Simulation summary

1. MnSnF6 [R-3]: r2SCAN+U maximum magnetic moment on an individual atom 4.28 μ_B, magnetic polarization J 0.00 T, energy change from FM to the most stable non-FM ordering -3 meV per magnetic atom
2. N2S3O(100) slab [Cc]: r2SCAN+rVV10 (remark: perhaps lowered by a distortion) surface energy per unit area 0.18 J m⁻²
3. MgTa2N3 [P63/mcm]: DFT-r2SCAN fraction of the positive contribution to thermal expansion canceled by modes with negative Grüneisen parameters at 300 K (r2SCAN) 0.00 %, fully quasi-harmonic mean linear thermal expansivity at T = 300 K computed with r2SCAN 5.8 ppm/°C
4. MgZn3S4 [P-43m]: DFT-r2SCAN m_e* 0.22 mₑ
5. Co3Pd4 [R-3m]: DFT-PBEsol mean atomic volume 13.0 Å³/atom
6. YRu3B2(20-21) slab [P6/mmm]: DFT-PBEsol vacuum work function 4.05 eV
7. HgGeN2 [Pna21], temperature: 300: Boltzmann equation in PET-MAD, on a structure that the potential relaxed and DFT didn't mean LTC at 300 K (phonon Boltzmann equation, machine-learned force field) 6.31 W/(m K), largest principal value of the lattice thermal conductivity tensor at 300 K (machine learning interatomic potential, phonon BTE) 7.08 W/(m K), smallest eigenvalue of κ_lat (ML potential, phonon BTE, T = 300 K) 5.33 W/(m K), ratio of largest to smallest principal lattice thermal conductivity at 300 K from the phonon Boltzmann equation with a machine-learnt potential 1.33, κ_L,avg (300 K, isotopically pure, BTE, MLIP) 6.47 W/(m K), avg. phonon linewidth/frequency (300 K, BTE, ML potential) 1.10 %
8. AsHS2 [Pna21], (100) surface: DFT-PBEsol surface energy per unit area 0.10 J m⁻²
9. SrNb2O6 [Pnma]: DFT-HSE06 (remark: without LO-TO splitting) highest phonon wavenumber at q = 0 (without LO–TO splitting) 904 1/cm
10. ScTi2N2 [C2/m], (201) surface: DFT-r2SCAN vacuum work function 2.70 eV
11. Y2Hf2O5S2 [I4/mmm]: DFT-r2SCAN incompressibility 142 GPa
12. LiHgPO4 [Pnma]: r2SCANh calculated bandgap 3.06 eV
13. Ti4BN2 [Cmcm]: DFT-r2SCAN mean atomic volume 11.0 Å³/atom
14. LiSi2N3 [Cmc21]: DFT-r2SCAN electronic contribution to the dielectric constant from r2SCAN 4.02
15. Ba3NiO4 [R-3]: r2SCAN+U net spin moment 0.00 μ_B/atom
16. chalcopyrite MgSnAs2 [I-42d]: r2SCAN+rVV10 mean atomic volume 27.4 Å³/atom